Si(P) (site 2 of 2) in Al6P2As3Sb (Pm) (1 of 8 replaced) was studied in r2SCAN, where its substitutional energy equals 2.56 eV.